DFT results

Within PBEsol, a Re substitutional on Ge (Re_Ge) (site 2 of 3) in IrGe4 (P3121, No. 152) (1 in 24) is found to have a density of electronic states g(E) within roughly 0.4 eV on either side of the Fermi level of 0.337 states/eV per atom. Ge substituting for Mo (site 1 of 2) in δ-MoN (P63mc) (1 in 16) was studied in PBEsol, where its density of electronic states g(E) within roughly 0.4 eV on either side of the Fermi level equals 0.485 states/eV per atom. Within r²SCAN, Sn substituting for Si (next to 3 Pd, 1 Si and 5 Ti) in Ti2PdSi2 (C2/m) (1 in 12) is found to have a density of electronic states g(E) within roughly 0.4 eV on either side of the Fermi level of 0.589 states/eV per atom. Rh2B (Pnma, No. 62) was studied in r²SCAN, where its density of electronic states g(E) within roughly 0.4 eV on either side of the Fermi level equals 0.711 states/eV per atom.